formula & space group & functional & remark & result & observed \\
\hline
Mn$_2$TiIrO$_6$ & R3 & r2SCAN+U & - & largest atomic moment 4.01 μB; magnetisation 0.96 T; size of the spin polarisation at Fermi level 100 %; lead of parallel spins over the best other order 16 meV per magnetic atom & - \\
AgCrSbS4 & Imma & DFT-r2SCAN & - & largest atomic moment 2.59 μB; magnetisation 0.17 T; size of the spin polarisation at Fermi level 3 %; lead of parallel spins over the best other order 64 meV per magnetic atom & - \\
Mn3FeGaCrO8 & R3m & r2SCAN+U & - & largest atomic moment 4.03 μB; magnetisation 0.91 T; size of the spin polarisation at Fermi level 100 %; lead of parallel spins over the best other order -121.8 meV per magnetic atom & - \\
Cs$_2$PdIrO$_4$ & C2/m & DFT-r2SCAN & - & largest atomic moment 1.10 μB; magnetisation 0.00 T; lead of parallel spins over the best other order -6.7 meV per magnetic atom & - \\
Bi3CoRu3O13 & Cm & DFT-r2SCAN & - & largest atomic moment 1.20 μB; magnetisation 0.09 T; size of the spin polarisation at Fermi level 13 %; lead of parallel spins over the best other order -108 meV per magnetic atom & - \\
KBaMn$_2$Bi$_3$ & I4/mmm & DFT-r2SCAN & - & largest atomic moment 4.33 μB; magnetisation 0.00 T; size of the spin polarisation at Fermi level 0.0 %; lead of parallel spins over the best other order -247 meV per magnetic atom & - \\
Sr$_2$U$_2$O$_7$ & Pm & r2SCAN+U & - & largest atomic moment 0.85 μB; magnetisation 0.00 T; lead of parallel spins over the best other order -1 meV per magnetic atom & - \\
NbCrB$_4$ & Cmmm & DFT-r2SCAN & - & largest atomic moment 1.22 μB; magnetisation 0.00 T; size of the spin polarisation at Fermi level 0.0 %; lead of parallel spins over the best other order -32 meV per magnetic atom & - \\
La$_2$CuGaO$_6$ & P2$_1$/c & DFT-r2SCAN & - & largest atomic moment 0.99 μB; magnetisation 0.00 T; lead of parallel spins over the best other order -43 meV per magnetic atom & - \\
MnCl2 & P-1 & r2SCAN+U & - & largest atomic moment 4.52 μB; magnetisation 0.56 T; lead of parallel spins over the best other order -14 meV per magnetic atom & - \\
LiMnGe & P2$_1$/m & DFT-r2SCAN & - & largest atomic moment 3.73 μB; magnetisation 0.00 T; size of the spin polarisation at Fermi level 0.0 %; lead of parallel spins over the best other order -162.7 meV per magnetic atom & - \\
Ni$_3$Pt & I4/mmm & DFT-PBE & - & largest atomic moment 0.74 μB; magnetisation 0.58 T; size of the spin polarisation at Fermi level 74 %; lead of parallel spins over the best other order 39 meV per magnetic atom & Ni0.75Pt0.25 (alloy): saturation moment per atom 0.44 μB \\
Cu3Mn4ThO12 & Im-3 & r2SCAN+U & - & largest atomic moment 3.12 μB; magnetisation 0.64 T; size of the spin polarisation at Fermi level 100 %; lead of parallel spins over the best other order -56 meV per magnetic atom & saturation moment per atom 0.645 μB (distorted perovskite, NaMn7O12 type, 4.2 K, magnetisation isotherms) \\
NaMnF$_5$ & C2/c & DFT-r2SCAN & the magnetic order is undecided & largest atomic moment 2.36 μB; magnetisation 0.00 T; lead of parallel spins over the best other order 0.0 meV per magnetic atom & - \\
LiVF$_3$ & Cmc2$_1$ & r2SCAN+U & - & largest atomic moment 2.25 μB; magnetisation 0.00 T; lead of parallel spins over the best other order -15 meV per magnetic atom & - \\
GdAu$_2$Si$_2$ & I4/mmm & DFT-r2SCAN & - & largest atomic moment 7.09 μB; magnetisation 0.00 T; size of the spin polarisation at Fermi level 0.0 %; lead of parallel spins over the best other order -9 meV per magnetic atom & - \\
ordered CoI$_{1.5}$Cl$_{0.5}$ & P4$_2$nm & r2SCAN+rVV10 & - & largest atomic moment 2.36 μB; magnetisation 0.00 T; lead of parallel spins over the best other order -61 meV per magnetic atom & - \\
CrNbTcO$_6$ & P4$_2$nm & r2SCAN+U & - & largest atomic moment 2.40 μB; magnetisation 0.00 T; lead of parallel spins over the best other order -27 meV per magnetic atom & - \\
ScU$_3$Sb$_2$Te$_3$ & P6$_3$/mcm & r2SCAN+rVV10 & - & largest atomic moment 2.84 μB; magnetisation 0.46 T; size of the spin polarisation at Fermi level 78 %; lead of parallel spins over the best other order 13 meV per magnetic atom & - \\
Sr$_2$Fe$_3$O$_6$Cl & P2$_1$ & DFT-r2SCAN & the magnetic order is undecided & largest atomic moment 3.47 μB; magnetisation 0.00 T; lead of parallel spins over the best other order -454 meV per magnetic atom & - \\
Co$_2$GeO$_4$ (cobalt orthogermanate) & Imma & r2SCAN+U & the magnetic order is undecided & largest atomic moment 2.59 μB; magnetisation 0.99 T; lead of parallel spins over the best other order 0.0 meV per magnetic atom & Co2GeO4 (spinel, Fd-3m): ordered moment 3.2 μB (for Co, neutron diffraction) \\
Ruddlesden-Popper Sr$_3$Mn$_2$O$_7$ & - & DFT-PBE & - & largest atomic moment 2.28 μB; magnetisation 0.00 T; lead of parallel spins over the best other order -116 meV per magnetic atom & - \\
CrMn$_2$C$_2$ & Pnma & DFT-PBE & - & largest atomic moment 1.09 μB; magnetisation 0.00 T; size of the spin polarisation at Fermi level 0.0 %; lead of parallel spins over the best other order -6 meV per magnetic atom & - \\
NaMnTiI$_7$ & Cmc2$_1$ & DFT-PBE & - & largest atomic moment 4.19 μB; magnetisation 0.00 T; lead of parallel spins over the best other order -1 meV per magnetic atom & - \\